First-principles data

SevenNet-0 (machine-learned potential) predicts that the strontium iridium oxide Sr2IrO3 [No. 71] has a Hill-averaged shear modulus G_H of 40.54 GPa, an E_VRH of 106.8 GPa, a VRH Poisson's ratio of 0.318, a longitudinal wave speed c_L in a polycrystal of 4.533 km s⁻¹, a polycrystalline transverse sound velocity of 2.343 km s⁻¹ and an elastic Debye temperature θ_D of 312.7 K.

rev-vdW-DF2 predicts that Ti4TaNbP2 [Amm2] has a volume per atom of 15.5 Å3/atom.

HSE06 gives the (1 0 0) surface of BaRh2GeP [No. 107] (slab thickness = 8.0 Å) (remark: doubtful: it includes the strain energy of another functional's geometry) a surface formation energy of 1.17 J/m².

WC predicts that Zr3TiNb2Sb2 [I4mm] has a density of states within about 0.4 eV of the Fermi energy of 0.751 states/eV per atom.

HSE06 predicts that the (100) surface of Rh2AgGa2 [P4/mbm] (7.1 Å film) has a calculated band gap of 0.00 eV.

PBEsol+DMFT gives the Fe-Co-Al compound Fe5Co6Al [No. 12] a calculated band gap of 0.00 eV.

r2SCAN predicts that a neutral vacant As site in cadmium tin arsenide CdSnAs2 [No. 115] (periodic cell with 32 atoms) has an average outward displacement of the defect's nearest neighbors of -0.066 angstrom and a maximum atomic displacement in the host lattice of 0.404 angstrom.

PBEsol gives neutral interstitial N in lanthanum scandium germanide La3Sc2Ge3 [No. 193] (periodic cell with 32 atoms) a density of states within about 0.4 eV of the Fermi energy of 0.955 states/eV per atom.

r2SCAN gives the (11-20) surface of titanium tin nitride Ti2SnN [No. 194] (slab thickness = 7.8 Å) a density of states within about 0.2 eV of the Fermi energy of 0.552 states/eV per atom.

vdW-DF-C09 gives a (100) film of Ba-Sr-Au compound BaSrAu4 (thickness ≈ 7 Å, indexed as {11-20} in the underlying hexagonal cell) a density of states within about 0.2 eV of the Fermi energy of 0.264 states/eV per atom.

r2SCAN+SOC gives I incorporated on the Te sublattice (5-fold site) in Sc4Te4Se [No. 12] (sublattice concentration 1/12) a density of states within about 0.4 eV of the Fermi energy of 0.476 states/eV per atom.

HSE06 gives a (001) film of copper bismuth oxide CuBiO3 (thickness t ≈ 13 Å (ordered-cell indices), As substitution at the outermost Bi sites) an ionization energy of 7.10 eV.

LAK gives the barium strontium tin oxide BaSrSn3O8 [No. 8] an E_mix (ref. Ba2Sn3O8 and Sr2Sn3O8, both C2/m) of 8.457 meV per atom.

PET-MAD-S 1.6 (machine-learned potential) predicts that a neutral vacant Ba site in barium iridium rhodium phosphide BaIrRhP2 [No. 119] (25-atom host supercell, chemical potentials taken from the elemental phases) has a formation energy of 2.44 eV.

r2SCAN+rVV10 predicts that Cr incorporated on the Ca sublattice (11-fold site) in Ca3SiO [No. 74] (sublattice concentration 1/18) has a calculated energy separation between the highest filled and lowest empty states of 0.000 eV.

optB88-vdW gives a neutral Ba vacancy in BaTeI [C2/m] (30-atom cell, from the pure elements) (remark: doubtful: it includes the strain energy of another functional's geometry) a formation energy of 5.35 eV.